With PBEsol, we obtain for a dilute Sb impurity in Ti8CN4 in P-4m2, #115 an enthalpy of solution of Sb substituting for Ti of 3.28 eV, a Ti-site substitutional solution enthalpy of Sb at solute saturation of 4.21 eV and a change in supercell volume on replacing one titanium atom with antimony of 6.9 Å³.